Simulation summary

Compound  System  Method  Remark  Result
initially bare tetragonal SrTiO3(001), TiO2-ended, after replacing 9.9 O per nm² by S  reaction O(surface) + 1/2 S2(g) → S(surface) + 1/2 O2(g), 1.21 nm² supercell  rev-vdW-DF2//r2SCAN+rVV10  not checked against measurements; a rebuilt layer, which a real surface needn't reach  integral reaction energy at this coverage, averaged from zero coverage 1.81 eV
hydroxylated m-ZrO2(001) (7.5 bridging OH/nm²) after adsorption of 7.5 HCl/nm²  reaction HCl(g) → HCl(surface, split or whole), 1.07 nm² supercell  HSE06//r2SCAN+rVV10  not checked against measurements; a rebuilt layer, which a real surface needn't reach  integral reaction energy at this coverage, averaged from zero coverage -0.74 eV; mean energy change of the reaction on going from 5.6 nm⁻² to this coverage -0.25 eV
hydroxylated MgO(111), with 13.1 bridging OH per nm², after replacing 13.1 OH per nm² by F  reaction OH(surface) + 1/2 F2(g) → F(surface) + 1/2 O2(g) + 1/2 H2(g), 0.92 nm² cell  HSE06//r2SCAN+rVV10  not checked against measurements  integral reaction energy at this coverage, averaged from zero coverage -0.99 eV
initially bare rutile TiO2(110), after replacing 5.2 O per nm² by S  reaction O(surface) + H2S(g) → S(surface) + H2O(g), 1.15 nm² supercell  r2SCAN+rVV10  not checked against measurements; sensitive to the slab's thickness  integral reaction energy at this coverage, averaged from zero coverage 0.66 eV; mean energy change of the reaction on going from 3.5 nm⁻² to this coverage 0.75 eV
ZrN(100) + 4.8 S/nm² (adsorbed on the bare surface)  reaction H2S(g) → S(surface) + H2(g), 0.84 nm² supercell  rev-vdW-DF2//r2SCAN+rVV10  not checked against measurements; a rebuilt layer, which a real surface needn't reach  integral reaction energy at this coverage, averaged from zero coverage -1.34 eV
rearranged bare (0001)-oriented beta-Si3N4 surface that has adsorbed 1.3 × 10¹⁴ HF molecules/cm²  reaction HF(g) → HF(surface, split or whole), 1.50 nm² supercell  RPA@PBEsol//r2SCAN+rVV10  not checked against measurements; its edge-sharing tetrahedra may be unusually reactive  integral reaction energy at this coverage, averaged from zero coverage -4.14 eV
partially Cl-substituted Ge(110):H (one H per top Ge atom, 8.8 H nm⁻² exchanged for Cl)  reaction H(surface) + HCl(g) → Cl(surface) + H2(g), 1.36 nm² supercell  rev-vdW-DF2//r2SCAN+rVV10  r2SCAN+rVV10 missed its lab check on metals  integral reaction energy at this coverage, averaged from zero coverage -0.49 eV; mean energy change of the reaction on going from 6.6 nm⁻² to this coverage -0.20 eV
hydroxylated α-Al2O3(1-102), with 4.1 terminal OH and 4.1 bridging OH per nm², after adsorbing 0.8 HF per nm²  reaction HF(g) → HF(surface, split or whole), 1.22 nm² cell  r2SCAN+rVV10  not checked against measurements; the starting surface has a lower form  integral reaction energy at this coverage, averaged from zero coverage -2.62 eV
HF/fluorinated Y2O3(111) (bixbyite, 1.0 HF per nm² adsorbed on a surface with 3.1 bridging F per nm²)  reaction HF(g) → HF(surface, split or whole), 1.94 nm² supercell  RPBE//r2SCAN+rVV10  not checked against measurements  integral reaction energy at this coverage, averaged from zero coverage -1.72 eV; mean energy change of the reaction on going from 0.5 nm⁻² to this coverage -1.96 eV
originally pristine wurtzite-type ZnO(10-10) surface carrying 17.9 H adatoms per nm²  reaction 1/2 H2(g) → H(surface), 1.34 nm² supercell  RPBE//r2SCAN+rVV10  not checked against measurements; a rebuilt layer, which a real surface needn't reach  mean energy change of the reaction on going from 11.9 nm⁻² to this coverage 0.10 eV
4H-SiC(000-1) with one H per top C atom, after an uptake of 2.0 O nm⁻²  reaction H2O(g) → O(surface) + H2(g), 0.98 nm² supercell  rev-vdW-DF2//r2SCAN+rVV10  r2SCAN+rVV10 missed its lab check on metals; a rebuilt layer, which a real surface needn't reach; on the hexagonally stacked one of this polytype's two terraces  integral reaction energy at this coverage, averaged from zero coverage 0.31 eV
initially bare Ta(110), after adsorbing 3.3 O per nm²  reaction H2O(g) → O(surface) + H2(g), 0.92 nm² cell  r2SCAN+rVV10  this method missed its lab check  integral reaction energy at this coverage, averaged from zero coverage -2.95 eV
initially clean monoclinic WO3(001) with 0.9 HF per nm² adsorbed  reaction HF(g) → HF(surface, split or whole), 1.08 nm² supercell  RPBE//r2SCAN+rVV10  not checked against measurements  integral reaction energy at this coverage, averaged from zero coverage -0.14 eV
Ru(10-10) surface carrying 17.4 adsorbed sulfur atoms per nm², with no termination before adsorption  reaction 1/2 S2(g) → S(surface), 0.92 nm² supercell  r2SCAN+rVV10  this method missed its lab check; a rebuilt layer, which a real surface needn't reach; r2SCAN+rVV10's magnetism here may be an artefact  integral reaction energy at this coverage, averaged from zero coverage -2.07 eV; mean energy change of the reaction on going from 13.1 nm⁻² to this coverage -0.82 eV
Au(100) surface carrying 8.9 adsorbed sulfur atoms per nm², with no termination before adsorption  reaction 1/2 S2(g) → S(surface), 1.34 nm² supercell  RPBE//r2SCAN+rVV10  r2SCAN+rVV10 missed its lab check; a rebuilt layer, which a real surface needn't reach  integral reaction energy at this coverage, averaged from zero coverage -0.59 eV; mean energy change of the reaction on going from 5.9 nm⁻² to this coverage -0.16 eV
Mo(211) surface carrying 2.1 adsorbed nitrogen atoms per nm², with no termination before adsorption  reaction 1/2 N2(g) → N(surface), 0.97 nm² supercell  r2SCAN+rVV10  this method missed its lab check; its electronic state is in doubt; r2SCAN+rVV10's magnetism here may be an artefact  integral reaction energy at this coverage, averaged from zero coverage -1.65 eV; mean energy change of the reaction on going from 1.0 nm⁻² to this coverage -1.76 eV
Ir(100) surface carrying 10.2 adsorbed fluorine atoms per nm², with no termination before adsorption  reaction HF(g) → F(surface) + 1/2 H2(g), 1.18 nm² supercell  rev-vdW-DF2//r2SCAN+rVV10  r2SCAN+rVV10 missed its lab check  integral reaction energy at this coverage, averaged from zero coverage 0.15 eV
Co(0001) surface carrying 19.0 adsorbed chlorine atoms per nm², with no termination before adsorption  reaction 1/2 Cl2(g) → Cl(surface), 0.63 nm² supercell  RPBE//r2SCAN+rVV10  r2SCAN+rVV10 missed its lab check; a lower structure may exist; a rebuilt layer, which a real surface needn't reach; its electronic state is in doubt  integral reaction energy at this coverage, averaged from zero coverage -0.98 eV; mean energy change of the reaction on going from 14.3 nm⁻² to this coverage -0.68 eV
Rh(100) surface carrying 13.9 adsorbed sulfur atoms per nm², with no termination before adsorption  reaction S(g) → S(surface), 1.15 nm² supercell  r2SCAN+rVV10  this method missed its lab check; a rebuilt layer, which a real surface needn't reach; its electronic state is in doubt; r2SCAN+rVV10's magnetism here may be an artefact  integral reaction energy at this coverage, averaged from zero coverage -4.90 eV
rearranged form of fluorinated hexagonal La2O3(0001), with F, after adsorbing 1.7 HF per nm²  reaction HF(g) → HF(surface, split or whole), 1.20 nm² cell  HSE06//r2SCAN+rVV10  not checked against measurements; a rebuilt layer, which a real surface needn't reach  integral reaction energy at this coverage, averaged from zero coverage -1.07 eV; mean energy change of the reaction on going from 0.8 nm⁻² to this coverage -1.20 eV
VN(100), initially unterminated, after 3.0 N/nm² were exchanged for 3 Cl each  reaction N(surface) + 3/2 Cl2(g) → 3 Cl(surface) + 1/2 N2(g), 0.67 nm² supercell  rev-vdW-DF2//r2SCAN+rVV10  not checked against measurements; a rebuilt layer, which a real surface needn't reach; its electronic state is in doubt  integral reaction energy at this coverage, averaged from zero coverage -4.06 eV
Al(100) surface carrying 0.8 adsorbed bromine atoms per nm², with no termination before adsorption  reaction HBr(g) → Br(surface) + 1/2 H2(g), 1.27 nm² supercell  r2SCAN+rVV10  this method missed its lab check  integral reaction energy at this coverage, averaged from zero coverage -1.35 eV
initially bare rutile SnO2(110), after replacing 2.3 O per nm² by S  reaction O(surface) + H2S(g) → S(surface) + H2O(g), 1.29 nm² cell  rev-vdW-DF2//r2SCAN+rVV10  not checked against measurements; sensitive to the slab's thickness  integral reaction energy at this coverage, averaged from zero coverage -0.62 eV; mean energy change of the reaction on going from 1.6 nm⁻² to this coverage -0.54 eV
InP(110) + 8.2 Br/nm² (adsorbed on the bare surface)  reaction Br(g) → Br(surface), 1.47 nm² supercell  r2SCAN+rVV10  this method missed its lab check on metals; a rebuilt layer, which a real surface needn't reach  integral reaction energy at this coverage, averaged from zero coverage -2.75 eV
initially bare α-quartz SiO2(0001), closed by siloxane bridges, after replacing 2.8 O per nm² by S  reaction O(surface) + 1/2 S2(g) → S(surface) + 1/2 O2(g), 1.44 nm² supercell  r2SCAN+rVV10  not checked against measurements  integral reaction energy at this coverage, averaged from zero coverage 3.13 eV
Pd(111) surface carrying 7.6 adsorbed bromine atoms per nm², with no termination before adsorption  reaction Br(g) → Br(surface), 0.79 nm² supercell  rev-vdW-DF2//r2SCAN+rVV10  r2SCAN+rVV10 missed its lab check; a rebuilt layer, which a real surface needn't reach; its electronic state is in doubt; r2SCAN+rVV10's magnetism here may be an artefact  integral reaction energy at this coverage, averaged from zero coverage -2.60 eV
initially bare rutile GeO2(110), after replacing 0.9 O per nm² by 2 Cl each  reaction O(surface) + 2 HCl(g) → 2 Cl(surface) + H2O(g), 1.07 nm² cell  HSE06//r2SCAN+rVV10  not checked against measurements; sensitive to the slab's thickness  integral reaction energy at this coverage, averaged from zero coverage -0.93 eV
initially bare NiSi(010), in the setting Pnma, whose b is the shortest axis, after adsorbing 14.2 S per nm²  reaction 1/2 S2(g) → S(surface), 1.13 nm² cell  rev-vdW-DF2//r2SCAN+rVV10  not checked against measurements; a rebuilt layer, which a real surface needn't reach; the starting surface has a lower form  integral reaction energy at this coverage, averaged from zero coverage -1.84 eV; mean energy change of the reaction on going from 10.6 nm⁻² to this coverage -1.53 eV
GaN(10-10) whose top Ga and N atoms bear one F and one H respectively, with 3 F substituted for each of 6.1 N per nm²  reaction N(surface) + 3/2 F2(g) → 3 F(surface) + 1/2 N2(g), 0.99 nm² supercell  r2SCAN+rVV10  not checked against measurements  integral reaction energy at this coverage, averaged from zero coverage -9.48 eV
Nb(110) surface carrying 1.1 adsorbed bromine atoms per nm², with no termination before adsorption  reaction HBr(g) → Br(surface) + 1/2 H2(g), 0.92 nm² supercell  rev-vdW-DF2//r2SCAN+rVV10  r2SCAN+rVV10 missed its lab check  integral reaction energy at this coverage, averaged from zero coverage -2.75 eV
AlN(10-10) terminated by one NH2 per top Al and one H per top N, after NH2→Br substitution of 6.5 per nm²  reaction NH2(surface) + 1/2 Br2(g) → Br(surface) + 1/2 N2(g) + H2(g), 0.93 nm² supercell  r2SCAN+rVV10  not checked against measurements  integral reaction energy at this coverage, averaged from zero coverage -0.15 eV
initially bare TiN(100), after adsorbing 2.8 I per nm²  reaction I(g) → I(surface), 0.71 nm² cell  rev-vdW-DF2//r2SCAN+rVV10  not checked against measurements  integral reaction energy at this coverage, averaged from zero coverage -2.79 eV